Computed values

As dangling bond (backed by one Al, one Ga and one In) with O in place of the As near the interface of Al2O3 on As-terminated In0.5Ga0.5As(001), top interface Al₂O₃/In₀.₅Ga₀.₅As(001) with As termination, no. 1, 1.1 Å on the In₀.₅Ga₀.₅As side; r²SCAN (remark: one site in one model; shallow levels aren't counted); stable charge across the gap of In0.5Ga0.5As: 0.00 e